gas-phase reaction Zr(SiMe3)4 → Zr(SiMe3)3 + SiMe3 by ωB97M(2)//PBE0-D3(BJ) (remark: not checked against measurements) => bond dissociation enthalpy at 298 K 238.3 kJ/mol
gas-phase reaction Nb(iBu)F4 → NbF4 + iBu by ωB97M-V//PBE0-D3(BJ) (remark: not checked against measurements) => bond dissociation enthalpy at 298 K 218.9 kJ/mol, reaction free energy at 298 K and 1 bar 163 kJ/mol, reaction free energy at 500 K and 1 bar 123 kJ/mol, reaction free energy at 700 K and 1 bar 83 kJ/mol
gas-phase reaction AsMe2(tBu) → AsMe2 + tBu by ωB97M(2)//PBE0-D3(BJ) => bond dissociation enthalpy at 298 K 252.6 kJ/mol
the gas-phase reaction Hf(MeCp)(OH)3 → Hf(MeCp)(OH)2 + OH by r2SCAN-D4//PBE0-D3(BJ) (remark: not checked against measurements) => bond dissociation enthalpy at 298 K 504.5 kJ/mol
gas-phase reaction Zr(OMe)3(SMe) → Zr(OMe)3 + SMe by PBE0-D3(BJ) (remark: not checked against measurements) => bond dissociation enthalpy at 298 K 343.9 kJ/mol, reaction entropy change at 298 K, 1 bar 169 J/(mol K)
gas-phase reaction Hf(NHMe)(OMe)3 → Hf(OMe)3 + NHMe by ωB97M(2)//PBE0-D3(BJ) (remark: not checked against measurements) => bond dissociation enthalpy at 298 K 396.9 kJ/mol
gas-phase reaction InFCl2 → InFCl + Cl by ωB97M(2)//PBE0-D3(BJ) (remark: not checked against measurements) => bond dissociation enthalpy at 298 K 356.1 kJ/mol
gas-phase reaction PtMe2(PMe3)2 → PtMe2(PMe3) + PMe3 by PBE0-D3(BJ) (remark: not checked against measurements) => bond dissociation enthalpy at 298 K 192.2 kJ/mol, reaction entropy change at 298 K, 1 bar 202 J/(mol K)
gas-phase reaction Mo(C4H6)(CO)4 → Mo(C4H6)(CO)3 + CO, C4H6: butadiene by r2SCAN-D4//PBE0-D3(BJ) (remark: this method missed its lab check) => bond dissociation enthalpy at 298 K 140.9 kJ/mol
gas-phase reaction Mo(NtBu)2Cl2 → Mo(NtBu)2Cl + Cl by CCSD(T)//PBE0-D3(BJ) => bond dissociation enthalpy at 298 K 402.0 kJ/mol
gas-phase reaction ZnMeEt → ZnMe + Et by ωB97M-V//PBE0-D3(BJ) (remark: this method missed its lab check) => bond dissociation enthalpy at 298 K 281.5 kJ/mol, reaction free energy at 298 K and 1 bar 233 kJ/mol, reaction free energy at 500 K and 1 bar 199 kJ/mol, reaction free energy at 700 K and 1 bar 165 kJ/mol
the gas-phase reaction AlMe2(NCO) → AlMe2 + NCO by PBE0-D3(BJ) (remark: not checked against measurements) => bond dissociation enthalpy at 298 K 515.3 kJ/mol, reaction entropy change at 298 K, 1 bar 157 J/(mol K)
gas-phase reaction In(SiH3)Cl2 → InCl2 + SiH3 by ωB97M-V//PBE0-D3(BJ) (remark: not checked against measurements) => bond dissociation enthalpy at 298 K 262.4 kJ/mol, reaction free energy at 298 K and 1 bar 215 kJ/mol, reaction free energy at 500 K and 1 bar 181 kJ/mol, reaction free energy at 700 K and 1 bar 147 kJ/mol
gas-phase reaction Si(CH2tBu)Cl3 → SiCl3 + CH2tBu by ωB97M-V//PBE0-D3(BJ) => bond dissociation enthalpy at 298 K 384.9 kJ/mol, reaction free energy at 298 K and 1 bar 325 kJ/mol, reaction free energy at 500 K and 1 bar 283 kJ/mol, reaction free energy at 700 K and 1 bar 241 kJ/mol
gas-phase reaction SiH3(CF3) → SiH2(CF3) + H by ωB97M-V//PBE0-D3(BJ) => bond dissociation enthalpy at 298 K 392.0 kJ/mol, reaction free energy at 298 K and 1 bar 354 kJ/mol, reaction free energy at 500 K and 1 bar 328 kJ/mol, reaction free energy at 700 K and 1 bar 300 kJ/mol
gas-phase reaction GaH3(CO) → GaH3 + CO by ωB97M(2)//PBE0-D3(BJ) (remark: this method missed its lab check) => bond dissociation enthalpy at 298 K 31.1 kJ/mol
the gas-phase reaction GeMe3(tBu) → GeMe3 + tBu by ωB97M(2)//PBE0-D3(BJ) => bond dissociation enthalpy at 298 K 311.2 kJ/mol
the gas-phase reaction BH2(nPr) → BH2 + nPr by CCSD(T)//PBE0-D3(BJ) (remark: not checked against measurements) => bond dissociation enthalpy at 298 K 424.5 kJ/mol
the gas-phase reaction As(OSiMe3)3 → As(OSiMe3)2 + OSiMe3 by PBE0-D3(BJ) (remark: not checked against measurements) => bond dissociation enthalpy at 298 K 385.9 kJ/mol, reaction entropy change at 298 K, 1 bar 212 J/(mol K)
gas-phase reaction ZrCl3(iPr-amd) → ZrCl3 + iPr-amd, iPr-amd: N,N'-diisopropylacetamidinato by PBE0-D3(BJ) (remark: not checked against measurements) => bond dissociation enthalpy at 298 K 454.9 kJ/mol, reaction entropy change at 298 K, 1 bar 202 J/(mol K)
gas-phase reaction MnCp(CO)2(thf) → MnCp(CO)2 + THF, thf: tetrahydrofuran by ωB97M(2)//PBE0-D3(BJ) (remark: this method missed its lab check; far from the other functionals; a ground state's spin is unsure) => bond dissociation enthalpy at 298 K 163.6 kJ/mol
gas-phase reaction InMe2(NMe2) → InMe(NMe2) + Me by PBE0-D3(BJ) (remark: not checked against measurements) => bond dissociation enthalpy at 298 K 259.6 kJ/mol, reaction entropy change at 298 K, 1 bar 158 J/(mol K)
the gas-phase reaction CdH → Cd + H by ωB97M(2)//PBE0-D3(BJ) => bond dissociation enthalpy at 298 K 77.3 kJ/mol
gas-phase reaction TiCl4(PMe3) → TiCl4 + PMe3 by CCSD(T)//PBE0-D3(BJ) (remark: not checked against measurements) => bond dissociation enthalpy at 298 K 80.0 kJ/mol
gas-phase reaction MoCl4(PMe3)2 → MoCl3(PMe3)2 + Cl by r2SCAN-D4//PBE0-D3(BJ) => bond dissociation enthalpy at 298 K 327.6 kJ/mol
gas-phase reaction In(MeCp)3 → In(MeCp)2 + MeCp by PBE0-D3(BJ) (remark: not checked against measurements; a species has a lower, rearranged form) => bond dissociation enthalpy at 298 K 193.7 kJ/mol, reaction entropy change at 298 K, 1 bar 218 J/(mol K)
gas-phase reaction Sr(C5Me5)2 → Sr(C5Me5) + C5Me5 by ωB97M(2)//PBE0-D3(BJ) (remark: not checked against measurements) => bond dissociation enthalpy at 298 K 323.1 kJ/mol
the gas-phase reaction TaF5(NCMe) → TaF5 + MeCN, NCMe: acetonitrile by r2SCAN-D4//PBE0-D3(BJ) (remark: not checked against measurements) => bond dissociation enthalpy at 298 K 89.1 kJ/mol
gas-phase reaction Ru(C2H4)(CO)4 → Ru(CO)4 + C2H4 by r2SCAN-D4//PBE0-D3(BJ) (remark: this method missed its lab check) => bond dissociation enthalpy at 298 K 129.6 kJ/mol
gas-phase reaction WF2Cl4 → WF2Cl3 + Cl by ωB97M-V//PBE0-D3(BJ) => bond dissociation enthalpy at 298 K 214.4 kJ/mol, reaction free energy at 298 K and 1 bar 168 kJ/mol, reaction free energy at 500 K and 1 bar 137 kJ/mol, reaction free energy at 700 K and 1 bar 105 kJ/mol
the gas-phase reaction Ru(PF3)3 → Ru(PF3)2 + PF3 by CCSD(T)//PBE0-D3(BJ) (remark: a ground state's spin is unsure) => bond dissociation enthalpy at 298 K 153.7 kJ/mol
the gas-phase reaction Ga(tBu)3 → Ga(tBu)2 + tBu by ωB97M-V//PBE0-D3(BJ) (remark: not checked against measurements) => bond dissociation enthalpy at 298 K 251.2 kJ/mol, reaction free energy at 298 K and 1 bar 185 kJ/mol, reaction free energy at 500 K and 1 bar 140 kJ/mol, reaction free energy at 700 K and 1 bar 95 kJ/mol